Calculated properties

low-density amorphous structure of InGaZnO4 at 5.53 grams per cubic centimetre, In atom (neighbours O at 2.09, 2.10, 2.12, 2.14 and 2.18 Å; nearest metal Zn at 2.94 Å; 5.31 Å from the defect) at an O vacancy holding one H (charge 0; as H on metal; the missing O was bonded to 3 In and 1 Zn; nearest metals In at 1.8 Å, Zn at 2.2 Å, In at 2.5 Å, In at 2.7 Å and In at 2.8 Å) by HSE06 on r2SCAN geometries (remark: a learned potential made the glass; it may ionize in a larger cell; this form is never the stable one in HSE06) -> local s spin magnetization inside the PAW sphere 0.005 electrons, p component of the local spin magnetization in the PAW sphere 0.003 electrons, on-site d spin population (PAW sphere) 0.001 electrons
amorphous Ga-Zn-O with Ga:Zn = 5:1, Ga atom (neighbours O at 1.88, 1.91, 2.04 and 2.07 Å; H at 1.59 Å; nearest metal Ga at 2.90 Å; 1.58 Å from the defect) at an O vacancy holding one H (charge -1; as H on metal; the missing O was bonded to 3 Ga; nearest metals Ga at 1.5 Å, Ga at 1.7 Å, Ga at 1.9 Å, Ga at 3.3 Å and Ga at 3.5 Å) by LAK on r2SCAN geometries (remark: such values missed their lab check; a learned potential made the glass; metals trap two of the electrons, and in HSE06 such forms are almost never as stable as charge +1) -> quadrupole interaction constant C_Q of the ⁷¹Ga nucleus -23.3 MHz, EFG asymmetry parameter η 0.69
the reaction Ni(CH3C(O)CHC(CH2)O)(acac)* → Ni(acac)* + CH3C(O)CHC(CH2)O* on Ni(111), acac: acetylacetonate by optB88-vdW//rev-vdW-DF2 (remark: this method puts whole depositions too far uphill) -> reaction energy at infinite separation of the adsorbed species 0.54 eV
Al(Me-amd)(C2H5)2 adsorbed on Al/Co-terminated CoAl(110), Me-amd: N,N'-dimethylacetamidinate by optB88-vdW//rev-vdW-DF2 (remark: the same calculation in rev-vdW-DF2 missed its lab check) -> adsorption energy, with more negative values meaning stronger binding -1.93 eV, energy of formation from Al(s), CH4(g), NH3(g) and H2(g) 3.88 eV
Si(111):H with one H per top Si, etch step (*Si)GeI3 + H(g) → *Si• + GeHI3(g) (H• breaking the last Ge-Si back bond, from the Ge side), 1.15 nm² cell by r2SCAN+rVV10 -> ΔE_ZPE for the barrier measured from the adsorbed state 0.02 eV, zero-point energy correction to the transition-state energy, relative to the separated reactants 0.04 eV, ΔZPE of adsorption before reaction 0.02 eV, zero-point energy correction to the reaction energy, from separated reactants to separated products 0.19 eV
bare AlN(10-10), etch step ClF3(g) → ClF (on 1 N) + 2 F (each on 1 Al) (ClF3 breaking its Cl-F bond), 0.93 nm² cell by r2SCAN+rVV10 (remark: not checked against measurements; a spin crossing wasn't calculated; no saddle was found) -> activation energy relative to the start of the reaction path 0.00 eV
gas-phase dissociative ionization e⁻ + HfCpF2 → HfCpF⁺ + F + 2 e⁻ by B2GP-PLYP-D3(BJ)//ωB97X-D3(BJ) (remark: not checked against measurements) -> 0 K thermochemical limit for the reaction 13.23 eV
hexagonal La2O3 (space group P-3m1), vacancy of O next to a vacancy of O, charge -2, spin 1, on the O site with 6 La at a mean 2.73 Å and the O site with 4 La at a mean 2.39 Å, about Cs symmetry, nucleus: La with 6 O at 2.41 to 3.05 Å, with the most spin by HSE06 -> net unpaired spin inside the atomic Voronoi polyhedron 0.484 electrons, integrated s spin density inside the atomic PAW sphere 0.008 electrons, integrated p spin density inside the atomic PAW sphere 0.020 electrons, integrated d spin density inside the atomic PAW sphere 0.166 electrons, f-electron spin density integrated over the atomic PAW sphere 0.021 electrons
ZnEt2 adsorbed on α-cristobalite SiO2(101) with 2.4 OSiMe3 and 2.4 OH per nm², coverage 0.61 per nm², intact by rev-vdW-DF2//r2SCAN+rVV10 (remark: not checked against measurements; distant slab atoms move, so it may depend on the cell's size; one of several forms of this termination) -> Ead (negative values indicate attraction to the surface) -0.70 eV
(100) surface of Si0.5Ge0.5 in the 2×1 reconstruction with one H at each end of every dimer, etch step (*Ge)2(*GeH)Si(OH) + H2O(g) → (*Ge)2Si(OH)2 + *GeH2 (H2O breaking the Si-Ge dimer bond), at the Si that starts bonded to O at 1.66, Ge at 2.39, Ge at 2.39 and Ge at 2.46 Å, whose 2.46 Å bond breaks, 1.22 nm² cell by RPBE//r2SCAN+rVV10 (remark: not checked against measurements; one random arrangement of the alloy) -> reactant adsorption energy (negative if bound) -0.17 eV, energy of reaction (infinitely separated reactants to product) -0.31 eV, reaction energy E_rxn of product formation at the best site located, referenced to infinitely separated reactants -0.36 eV
wurtzite GaN (space group P63mc, no. 186), F_{i}-V_{Ga} complex, charge -1, spin 1/2, about C1 symmetry, nucleus: Ga with 4 N at 1.91 to 1.96 Å, 1.91 Å from the atom with the most spin by HSE06 -> e²qQ/h for ⁶⁹Ga 15.0 MHz, EFG asymmetry parameter η 0.26, net unpaired spin inside the atomic Voronoi polyhedron -0.005 electrons, integrated s spin density inside the atomic PAW sphere -0.006 electrons, integrated p spin density inside the atomic PAW sphere -0.012 electrons, integrated d spin density inside the atomic PAW sphere 0.009 electrons
the reaction CO* → C* + O* on Ru(0001) precovered with 9.8 CO per nm², 1.02 nm² cell by harmonic transition-state theory on rev-vdW-DF2 (remark: this method missed its lab check on clean surfaces' barriers) -> log10 k_fwd (s⁻¹) at 200 °C -13.3, log10 k_fwd (s⁻¹) at 300 °C -8.8, log10 k_fwd (s⁻¹) at 400 °C -5.6, log10 of the backward rate constant in site⁻¹ s⁻¹ at 300 °C and unit coverages -3.4, log10 of the reactive sticking probability at 300 °C, assuming no blocking by the layer -10.1
MoSi2, [3-31] step on the (110) surface, C11b structure, unreconstructed, one layer high, from the vicinal (2 1 -3) surface with terraces 3.4 Å wide by LDA on rescaled PBEsol geometries (remark: such dipoles came out smaller than the few measured ones) -> step dipole moment per repeat unit (positive when it reduces the work function) 0.009 D
beta-Ga2O3, H_{i}-N_{O} complex, charge +1, spin 1/2, on the O site with 3 Ga at a mean 1.87 Å, about C1 symmetry, nucleus: O with 3 Ga at 1.84 to 1.94 Å, 2.95 Å from the atom with the most spin by HSE06 (remark: this charge is never the stable one) -> integrated p spin density inside the atomic PAW sphere 0.020 electrons
surface reaction N2H4(ads) + F(ads) → NH2NH(ads) + HF(ads) on Ir(111) by harmonic transition-state theory on r2SCAN+rVV10//rev-vdW-DF2 (remark: the same calculation in rev-vdW-DF2 missed its lab check on barriers) -> log10 of the backward rate constant in site⁻¹ s⁻¹ at 300 °C and unit coverages 9.8
isolated neutral Cr–Pb atom pair, lowest electronic state found, classical scattering by the repulsive part of the potential, by centre-of-mass energy by scalar-relativistic PBE0 (remark: not checked against measurements) -> cross section for momentum transfer at an energy of 100 eV 4.94 Å², cross section for momentum transfer at an energy of 300 eV 3.03 Å², cross section for momentum transfer at an energy of 1000 eV 1.64 Å², cross section for momentum transfer at an energy of 3000 eV 0.894 Å²